AuCuPdSn in Ama2
functional: vdW-DF-cx
density of electronic states g(E) within roughly 0.2 eV on either side of the Fermi level: 0.376 states/eV per atom